Simulation summary

Task: estimate the r²SCAN result for a Ga atom (bonded to 5 O; 4.00 Å from the defect) at an O vacancy with one H 2.1 Å away (charge -1; as H on metal; the missing O was bonded to 3 Ga; the metals nearest to the vacant site are Ga at 1.4 Å, Ga at 1.6 Å, Ga at 2.2 Å, Ga at 3.2 Å and Ga at 3.6 Å) in amorphous Ga2O3 (remark: such values missed their lab check; a learned potential made the glass; metals trap two of the electrons).
Answer: ⁷¹Ga C_Q -18.3 MHz and asymmetry ηQ of the quadrupole coupling tensor 0.75

Task: estimate the r2SCAN on HSE06 geometries result for a substitutional Ti impurity at the Al site neighboring a substitutional Hf impurity at the Al site in AlN (charge -1, spin 3/2, about C1 symmetry, nucleus: Ti with 4 N at 2.07 to 2.18 Å, part of the defect and with the most spin) (remark: transition-metal guests' couplings missed their lab check; the ground state is unsure; the orbital term is left out, and may be large; in a test radical the isotropic part was over 25% off the all-electron value).
Answer: A_dip(⁴⁷Ti) (A∥ = A_iso + 2A_dip) -3.63 MHz

Task: estimate the PBEsol on HSE06 geometries result for a substitutional Hg impurity at the Si site in alpha-quartz SiO₂ (P3₂21) (charge +1, spin 3/2, about C1 symmetry, nucleus: Si with 4 O at 1.60 to 1.67 Å, 1.67 Å from the atom with the most spin) (remark: a lower, rearranged state exists; the ground state is unsure).
Answer: spin-up minus spin-down electron count in the atom's Voronoi cell -0.002 electrons

Q: What does r2SCAN on r2SCAN+rVV10 geometries give for a C atom (in C2H4; bonded to 2 H and C, and to 2 W of the surface) of the adsorbed product of the step Et* → CH2=CH2* + H* (earlier: Et is adsorbed alone) on adsorbate-free W (110) facet (0.88 nm⁻² coverage) (remark: the product may have lower forms)?
A: The C Bader charge (ground state) is -0.42 e, the Bader charge of C with the core hole (hole charge included) is -1.20 e and the extra electrons in the adsorbate's Bader volumes with the core hole relative to the ground state (overestimate of charge transfer) is 0.72.